* SrAg2MgCl6 (space group R3, no. 146): r2SCAN+rVV10 mean Bader effective charge QB of Ag 0.61 e, mean Bader effective charge QB of Sr 1.63 e, mean Bader effective charge QB of Mg 1.74 e, mean Bader effective charge QB of Cl -0.77 e
* LaIr4Ga (space group P6/mmm, no. 191): r²SCAN n(La 5d) per atom summed over filled states 2.1, centre of gravity of the occupied La 5d states with respect to the Fermi energy -3.05 eV, n(La 4f) per atom summed over filled states 0.2, centre of gravity of the occupied La 4f states with respect to the Fermi energy -1.79 eV, n(Ir 5d) per atom summed over filled states 7.9, centre of gravity of the occupied Ir 5d states with respect to the Fermi energy -3.01 eV